Calculations on Sr4Ge3O10 in I4/mmm with r²SCAN yield a B0 of 162 GPa. Calculations on Zn_Sc in scandium(III) sulfide (Sc2S3) in Fddd, #70 with r2SCAN, against HSE06's band edges yield a donor level below the CBM of 1.61 eV, an acceptor charge transition level referenced to the VBM of 0.38 eV, a depth ΔE of the deepest defect level from the closer of Ec and Ev of 0.38 eV, a defect emission peak energy of 1.11 eV and a classical capture barrier height in the configuration coordinate diagram of 0.55 eV. Calculations on BeCd2O3 in Cmc21, #36 with HSE06 with spin-orbit coupling where it matters, over all directions yield an electron band mass of 0.30 mₑ. With band alignment in G0W0 (on r2SCAN's bands), we obtain for a (0001)-oriented surface of aluminum arsenite (AlAsO3) in R-3, #148 an ionization energy (G0W0) of 7.62 eV and an E_vac − E_CBM (G0W0, most stable face) of 1.13 eV. With GGA-PBEsol, we obtain for a (11-22)-oriented surface of Ti2CrO6 in P-31m, #162 a γ_surf of 0.75 J/m². Calculations on Fe2Zn in P-3m1 with r²SCAN yield a volumetric mass density of 8.12 g/cc, an energy above the lowest-energy combination of other phases of 46 meV/atom, an atomization energy per atom of 3.57 eV/atom and a Fermi-level density of states of 0.53 per eV per atom. With r2SCAN+rVV10, we obtain for the (210) surface of CaMgAg in Pnma an electron work function of 3.38 eV. With r²SCAN, we obtain for a (131)-oriented surface of Cu6Th5 in Cmmm, #65 an electron work function of 3.43 eV. With r²SCAN, we obtain for Pd8YCaB2 in P6/mmm, #191 a B0 of 146 GPa. With HSE, we obtain for AlAcO3 in Pm-3m, #221 a V/N of 11.4 A^3/atom. Calculations on Sn2Sc4N in I4/mmm, #139 with r²SCAN yield an enthalpy of formation of -1.15 eV/atom. Calculations on CuGa8B7F32 in P1, #1 with r²SCAN yield a volumetric mass density of 2.99 g/cc, an energy above the lowest-energy combination of other phases of 120 meV/atom and an atomization energy per atom of 4.56 eV/atom. Calculations on the (10-11) surface of Pd3Ag5 in R-3m with RPBE yield a ΔE_ads of undissociated O2 at the RPBE level of -0.28 eV. Calculations on InZnON in Pca21, #29 with r2SCAN+rVV10 yield a volumetric mass density of 6.44 g/cc, an energy above the lowest-energy combination of other phases of 33 meV/atom and an atomization energy per atom of 3.87 eV/atom. Calculations on Cd3PdLi in Cmcm, #63 with r²SCAN yield a magnetic moment per atom of 0.00 μB per atom. Calculations on VZrO4 in P2/c, #13 with r2SCAN+U+rVV10 yield a B0 of 241 GPa.